Sc at the Zr position adjacent to C at the O position (Sc_Zr–C_O) in baddeleyite (ZrO2) (charge 0, spin 1/2, on the O site with 3 Zr at a mean 2.09 Å, about C1 symmetry, nucleus: O with 3 Zr at 2.15 to 2.25 Å and 1 Sc at 2.21 Å, 2.66 Å from the atom with the most spin) was studied in PBEsol on HSE06 geometries (remark: this charge is never the stable one), where its isotropic ¹⁷O hyperfine coupling a equals -17.1 MHz, its axial ¹⁷O hyperfine coupling b (A∥ = a + 2b) equals -6.30 MHz, its quadrupole coupling eQVzz/h of ¹⁷O equals 0.79 MHz and its net spin on the atom (in its Voronoi cell) equals 0.045 electrons.
Hg at the Ge position (Hg_Ge) in rutile GeO2 (charge 0, spin 1, about D2h symmetry, nucleus: O with 2 Ge at 1.84 Å and 1 Hg at 2.06 Å, 2.06 Å from the atom with the most spin, mean of 2 alike) was studied in r²SCAN on HSE06 geometries (remark: in a test radical the isotropic part was over 25% off the all-electron value), where its isotropic ¹⁷O hyperfine coupling a equals -50.1 MHz and its axial ¹⁷O hyperfine coupling b (A∥ = a + 2b) equals -15.9 MHz.